Formula & Symmetry & Theory & V/N [Å³ per atom] \\
\hline
ZrCoC2 & Amm2 & r2SCAN & 10.6 \\
monoclinic BaCl$_{3}$ & P2$_{1}$/m & r2SCAN & 31.9 \\